Crystal; Symmetry; Case; Theory; Remark; Result
vanadium disilicide (VSi2); P6_222, #180; randomly distributed O interstitials, 5.8 per 100 host sites, ferromagnetic initial configuration, static lattice, directionally averaged, two-current model; LDA + Kubo-Greenwood on PBEsol geometries; "not checked against measurements; spin mixing could raise it; the host has few or slow carriers, so it may be off severalfold; the interstitials may not be on their most stable site; another site could change it twofold or more; not fully relaxed"; "residual resistivity ρ0 197 μΩ-cm; ratio of residual resistivity ρ0 to defect content 34 μΩ cm per % of sites"
1T-hafnium disulfide; -; Ba_Hf; HSE06; a lower state may be missing; "charge-state transition level (0/-2) referenced to the VBM 1.39 eV; charge-state transition level (0/-2) under the CBM 0.47 eV"
palladium silicide (Pd2Si); P-62m, #189; vacancy-mediated Ag diffusion, substituting for Pd, as a complex with a vacant Pd site; r²SCAN; -; "Bader atomic charge of silver in the transition-state configuration 0.04 e; local magnetic moment on Ag in the transition state 0 Bohr magnetons; V_rel (saddle point) 6.4 Å^3; closest Ag-Si contact in the saddle-point configuration 2.57 Å; closest Ag-Pd contact in the saddle-point configuration 2.78 Å"
beta-gallium oxide; C2/m, #12; Ca_Ga-Ti_Ga associate, charge +1, spin 1/2, on the Ga site with 6 O at a mean 2.00 Å and the Ga site with 6 O at a mean 2.00 Å, about C1 symmetry, nucleus: Ga with 4 O at 1.80 to 1.91 Å, 1.91 Å from the atom with the most spin; HSE06; the isotropic part lacks core polarization; "Fermi contact term for ⁶⁹Ga -73.3 MHz; b(⁶⁹Ga) (axial hf term, A∥ = a + 2b) 1.93 MHz"
Si(100)-(2×1)-H phase with all dimers doubly occupied as H–Si–Si–H; -; band of the symmetric C-H stretch of CH3 bonded to N (one mode per cell) at the reacting site after the step Si-H* + Hf(NEtMe)4 → Si-NEtMe* + HfH(NEtMe)3, A_cell = 1.2 nm²; rev-vdW-DF2; "not checked against measurements; the product may have lower forms"; IR intensity per cell with the field normal to the surface 16 km/mol
oxygen interstitial in low-density a-InGaZnO4 with a density of 5.53 g cm⁻³; -; at a site where it rests at charge 0 as a peroxide ion, with O bonded to Zn at 1.89 Å, In at 2.10 Å, and O bonded to Ga at 1.88 Å, Zn at 2.13 Å, Fermi level at the conduction band minimum, against ½O2; r²SCAN; "a learned potential made the glass; not checked against measurements, and a related check on crystals missed; one site in one model"; formation energy of the defect in the -2 charge state -0.92 eV
the reaction MoCp2* → Mo(cyclo[CCHCHCHCH])(Cp)* + H* on Si-terminated Mo3Si(110); -; -; harmonic transition-state theory on RPBE//rev-vdW-DF2; an adsorbate's ring lies on the surface, and has nearly left its metal; "200 °C forward rate constant, log10(k/s⁻¹) 12.4; 300 °C forward rate constant, log10(k/s⁻¹) 12.6; 400 °C forward rate constant, log10(k/s⁻¹) 12.8"
wurtzite gallium nitride; -; Al_Ga-Ca_Ga associate, charge 0, spin 1/2, about C1 symmetry, nucleus: Ga with 4 N at 1.93 to 1.95 Å, 3.38 Å from the atom with the most spin; PBEsol on HSE06 geometries; the isotropic part lacks core polarization; "Fermi contact term for ⁶⁹Ga -14.8 MHz; b(⁶⁹Ga) (axial hf term, A∥ = a + 2b) 0.57 MHz"
α-cristobalite SiO2(101) slab with 4.9 single Si–OH groups per square nanometer of surface; -; "reaction O-AlBr2* + NH3 → O-AlBr(NH2)* + HBr (co-reactant's ligand exchange; following O-H* + AlBr3 → O-AlBr2* + HBr; the grafted Al is bonded to one O and one OH of the surface), lateral cell size 1.63 nm²"; HSE06-D3(BJ)//r²SCAN+rVV10 with a ωB97M-V cluster correction; "not checked against measurements; includes a rearrangement of the surface"; E(pre-reaction complex) − E(surface) − E(gas-phase reactant) -1.20 eV
amorphous oxide of In and Zn in the atomic ratio 1:2; -; "O atom (neighbours Zn at 1.95 Å (which has 4 O), Zn at 1.99 Å (3 O), In at 2.11 Å (5 O), In at 2.34 Å (6 O); 2.7 Å from the defect) at an O vacancy holding two H (charge 0; as two H on metals; the missing O was bonded to 1 In and 3 Zn; nearest metals Zn at 1.9 Å, Zn at 2.0 Å, In at 2.1 Å, Zn at 2.7 Å and Zn at 2.9 Å)"; r²SCAN ΔSCF; "not checked against measurements; a learned potential made the glass"; O 1s BE shift vs. mean O BE of the defect-free film 0.61 eV
4H-silicon carbide; P6_3mc, #186; Ti_Si-F_i associate, 4H polytype, charge -1, on the Si site with 4 C at 1.89 to 1.90 Å, atom: F with 2 Si at 1.88 Å, 1 Ti at 1.92 Å and 6 C at 2.26 to 2.34 Å, part of the defect; HSE06 ΔSCF on r²SCAN geometries; such values missed their lab check, which had only other elements; F 1s XPS chemical shift vs. F on the C site (q = +1) -2.75 eV
initially bare TiN(100), with N replaced by 2 O at 11.2 per nm²; -; recoil ejection of Ti from the surface, T = 0 K, cell area A = 0.71 nm², E_recoil = 11.6 eV, outward and ⊥ surface, Ti bound to 5 substrate O atoms, height −0.44 Å relative to the topmost atom, single trajectory; r²SCAN molecular dynamics; -; "surface-normal KE of Ti (t = 90.08 fs) 0.94 eV; surface-normal KE of Ti (t = 118.15 fs) 0.55 eV; surface-normal KE of Ti (t = 157.45 fs) 0.33 eV"